Calculated properties

We ran WC on BSiPN4 (R3, rhombohedral) and found that its hole effective mass m_h* harmonically averaged over directions is 1.078 m0.
When In2SiO5 (Cmcm, orthorhombic) is calculated with r2SCAN, the hole effective mass m_h* harmonically averaged over directions is 1.672 m0.
We ran evGW0@r²SCAN on GaAl5PAs5 (P3m1, trigonal) (-1.2% biaxial strain in the (0001) plane) and found that its calculated minimum direct band gap is 2.615 eV.
When PtAg3 (C2/m, monoclinic) is calculated with MACE-MPA-0 (machine-learned potential), the lowest optical phonon frequency at Γ (imaginary shown as negative) is 68.36 cm^-1.